compound	space group	method	shortest I–neighbor distance in the first coordination shell [angstrom]	longest I bond length in the first coordination shell [angstrom]
SbSI	P21/m	PBE+D3(BJ)	3.115	3.395